When Ca2EuI6 (C2/m) is calculated with r2SCAN+rVV10 shifted to the HSE06 gap, the refractive index at long wavelengths is 1.85, the electronic permittivity is 3.42, the refractive index at 589 nm is 1.89, the birefringence at long wavelengths is 0.032, the birefringence at 589 nm is 0.043 and the Abbe number is 25. When H1 P1 Sr1 (P21/m) is calculated with r2SCAN shifted to the HSE06 gap, the refractive index at long wavelengths is 2.39, the electronic permittivity is 5.71, the refractive index at 589 nm is 2.69, the birefringence at long wavelengths is 0.078, the birefringence at 589 nm is 0.173 and the onset of direct absorption at 1 per μm is 2.39 eV. When Ag2 Rb1 S4 Sb1 (P3221) is calculated with r2SCAN+rVV10 shifted to the HSE06 gap, the refractive index at long wavelengths is 2.41, the electronic permittivity is 5.79, the refractive index at 589 nm is 2.69, the birefringence at long wavelengths is 0.023, the birefringence at 589 nm is 0.052 and the onset of direct absorption at 1 per μm is 1.90 eV. When As2 K2 S6 Zr1 (P-3) is calculated with r2SCAN+rVV10 shifted to the HSE06 gap, the refractive index at long wavelengths is 2.49, the electronic permittivity is 6.21, the refractive index at 589 nm is 2.81, the birefringence at long wavelengths is 0.377, the birefringence at 589 nm is 0.612 and the onset of direct absorption at 1 per μm is 2.68 eV. When CaBi2(O2)(PO4)2 (Fdd2) is calculated with r2SCAN shifted to the HSE06 gap + SOC, the refractive index at long wavelengths is 1.96, the electronic permittivity is 3.85, the refractive index at 589 nm is 2.06, the birefringence at long wavelengths is 0.073, the birefringence at 589 nm is 0.144 and the onset of direct absorption at 1 per μm is 2.70 eV. When Ba1 Na2 O6 Si2 (P21) is calculated with r2SCAN shifted to the HSE06 gap, the refractive index at long wavelengths is 1.60, the electronic permittivity is 2.57, the refractive index at 589 nm is 1.62, the birefringence at long wavelengths is 0.021, the birefringence at 589 nm is 0.022 and the Abbe number is 63. When C4H5N9Zn (P21/c) is calculated with r2SCAN+rVV10 shifted to the HSE06 gap, the refractive index at long wavelengths is 1.66, the electronic permittivity is 2.77, the refractive index at 589 nm is 1.68, the birefringence at long wavelengths is 0.054, the birefringence at 589 nm is 0.058 and the Abbe number is 46. When Br4 Cl2 Cs2 Po1 (I4/mmm) is calculated with r2SCAN shifted to the HSE06 gap + SOC, the refractive index at long wavelengths is 2.11, the electronic permittivity is 4.44, the refractive index at 589 nm is 2.33, the birefringence at long wavelengths is 0.157, the birefringence at 589 nm is 0.283 and the onset of direct absorption at 1 per μm is 2.71 eV. We ran r2SCAN+U shifted to the HSE06 gap on F6 Fe1 Tl3 (P21/c) and found that its refractive index at long wavelengths is 1.85, its electronic permittivity is 3.42, its refractive index at 589 nm is 1.90, its birefringence at long wavelengths is 0.057, its birefringence at 589 nm is 0.069 and its Abbe number is 24. We ran r2SCAN+rVV10 shifted to the HSE06 gap on C8H12FeKN8 (C2/c) and found that its refractive index at long wavelengths is 1.62, its electronic permittivity is 2.63, its refractive index at 589 nm is 1.64, its birefringence at long wavelengths is 0.016, its birefringence at 589 nm is 0.016 and its Abbe number is 41. When Cs3 F7 Tc1 (P4/mbm) is calculated with r2SCAN shifted to the HSE06 gap, the refractive index at long wavelengths is 1.55, the electronic permittivity is 2.40, the refractive index at 589 nm is 1.56, the birefringence at long wavelengths is 0.006, the birefringence at 589 nm is 0.006 and the Abbe number is 65. When At1 Br1 K2 (R-3m) is calculated with r2SCAN shifted to the HSE06 gap + SOC, the refractive index at long wavelengths is 1.75, the electronic permittivity is 3.06, the refractive index at 589 nm is 1.80, the birefringence at long wavelengths is 0.002, the birefringence at 589 nm is 0.001 and the Abbe number is 20. We ran r2SCAN shifted to the HSE06 gap + SOC on Bi3 Nb1 O9 Ti1 (P21) and found that its refractive index at long wavelengths is 2.40, its electronic permittivity is 5.78, its refractive index at 589 nm is 2.50, its birefringence at long wavelengths is 0.061, its birefringence at 589 nm is 0.072 and its Abbe number is 20. When skutterudite Sn3Ir2S3 (R-3) is calculated with r2SCAN shifted to the HSE06 gap, the refractive index at long wavelengths is 3.46, the electronic permittivity is 11.9, the refractive index at 589 nm is 4.10, the birefringence at long wavelengths is 0.018, the birefringence at 589 nm is 0.114 and the onset of direct absorption at 1 per μm is 1.46 eV. We ran r2SCAN+U+rVV10 shifted to the HSE06 gap on Br4 K2 V1 (Cmmm) and found that its refractive index at long wavelengths is 1.65, its electronic permittivity is 2.71, its refractive index at 589 nm is 1.67, its birefringence at long wavelengths is 0.023, its birefringence at 589 nm is 0.028 and its Abbe number is 36. We ran r2SCAN shifted to the HSE06 gap on K1 Li1 S1 (P63/mmc) and found that its refractive index at long wavelengths is 1.85, its electronic permittivity is 3.43, its refractive index at 589 nm is 1.91, its birefringence at long wavelengths is 0.061, its birefringence at 589 nm is 0.078 and its Abbe number is 20. We ran r2SCAN shifted to the HSE06 gap on C2 Co1 N7 Sr6 (P21212) and found that its refractive index at long wavelengths is 2.16, its electronic permittivity is 4.65, its refractive index at 589 nm is 2.32, its birefringence at long wavelengths is 0.157, its birefringence at 589 nm is 0.235 and its onset of direct absorption at 1 per μm is 2.47 eV. We ran r2SCAN shifted to the HSE06 gap on C1 Ca1 F1 (C2/m) and found that its refractive index at long wavelengths is 1.76, its electronic permittivity is 3.11, its refractive index at 589 nm is 1.80, its birefringence at long wavelengths is 0.241, its birefringence at 589 nm is 0.275 and its Abbe number is 30. When Ba3 O9 Y4 (R32) is calculated with r2SCAN shifted to the HSE06 gap, the refractive index at long wavelengths is 1.93, the electronic permittivity is 3.72, the refractive index at 589 nm is 1.97, the birefringence at long wavelengths is 0.021, the birefringence at 589 nm is 0.025 and the Abbe number is 36. We ran r2SCAN+U shifted to the HSE06 gap on Sr3CoRu2O9 (P-3m1) and found that its refractive index at long wavelengths is 2.71, its electronic permittivity is 7.33, its refractive index at 589 nm is 3.62, its birefringence at long wavelengths is 0.012, its birefringence at 589 nm is 0.032 and its onset of direct absorption at 1 per μm is 1.94 eV. We ran r2SCAN+rVV10 shifted to the HSE06 gap on Cs3 S6 Tb1 Y2 (C2/m) and found that its refractive index at long wavelengths is 2.17, its electronic permittivity is 4.70, its refractive index at 589 nm is 2.27, its birefringence at long wavelengths is 0.052, its birefringence at 589 nm is 0.065 and its Abbe number is 16. We ran r2SCAN+U shifted to the HSE06 gap on NaCeTi2O6 (Pmn21) and found that its refractive index at long wavelengths is 2.29, its electronic permittivity is 5.24, its refractive index at 589 nm is 2.53, its birefringence at long wavelengths is 0.006, its birefringence at 589 nm is 0.073 and its onset of direct absorption at 1 per μm is 1.97 eV. We ran r2SCAN+rVV10 shifted to the HSE06 gap on Cd1 Mg2 S2 Se1 (Cmc21) and found that its refractive index at long wavelengths is 2.12, its electronic permittivity is 4.51, its refractive index at 589 nm is 2.21, its birefringence at long wavelengths is 0.015, its birefringence at 589 nm is 0.021 and its Abbe number is 17. We ran r2SCAN+rVV10 shifted to the HSE06 gap on N2 Se2 Te1 (C2/m) and found that its refractive index at long wavelengths is 3.49, its electronic permittivity is 12.2, its refractive index at 589 nm is 4.62, its birefringence at long wavelengths is 0.799, its birefringence at 589 nm is 1.713 and its onset of direct absorption at 1 per μm is 1.50 eV.